Computed values

- Si–Si bond oxidation in SiH2F-SiH3 (Si cluster model) by aqueous ClO⁻, stepwise oxidation mechanism, 3 additional explicit waters, etchant concentration 1 mol/L: ωB97M-V/SMD//B3LYP-D4 (remark: this method missed its lab check) Eel(reactant complex) − Eel(separated reactants) -28.1 kJ/mol, ΔEel(separated reactants → intermediate adduct) -76.4 kJ/mol, electronic energy of the second transition state relative to the separated reactants (Si-O forms, Si-Si breaks and O-Cl breaks) -43.2 kJ/mol, ΔEel(separated reactants → product complex) -571.9 kJ/mol
- magnesium oxide [Fm-3m, no. 225], defect pair of Mg-site Li and the Mg vacancy (Li_Mg–V_Mg), charge 0, spin 1/2, about C2v symmetry, nucleus: O with 1 O at 1.33 Å, 1 Li at 2.07 Å and 2 Mg at 2.32 Å, with the most spin, mean of 2 alike: HSE06 isotropic hyperfine parameter a for ¹⁷O -46.2 MHz, anisotropic ¹⁷O hyperfine coupling constant b (A∥ = a + 2b) -83.4 MHz, local spin population from Voronoi analysis 0.471 electrons, site-projected net spin of s character (PAW sphere) 0.009 electrons, spin-up minus spin-down p occupation in the atom's PAW sphere 0.389 electrons
- amorphous indium gallium oxide with an atomic In:Ga ratio of 1:5, Ga atom (bonded to 4 O; to 5 O without the defect; 2.59 Å from the defect) at an O vacancy with two H 4.2 and 7.2 Å away (charge +2; as one H on metal and a hydroxyl; the missing O was bonded to 3 Ga; the metals nearest to the vacant site are Ga at 1.9 Å, Ga at 2.2 Å, Ga at 2.3 Å, Ga at 3.0 Å and Ga at 3.0 Å): HSE06 on r2SCAN geometries (remark: such values missed their lab check; a learned potential made the glass) ⁷¹Ga quadrupolar coupling constant C_Q 20.4 MHz
- OH-covered monoclinic HfO2(-111) (2.3 terminal OH nm⁻², 2.3 bridging OH nm⁻²), band of the O-H stretch of OH bonded to Hf (one mode per cell) at the reacting site before the step O-H* + Ru(EtCp)(dmpd) → O-Ru(EtCp)* + Hdmpd (dmpd = 2,4-dimethylpentadienyl), cell area 1.3 nm²: rev-vdW-DF2 (remark: not checked against measurements) IIR per cell (E ⊥ surface) 12 km/mol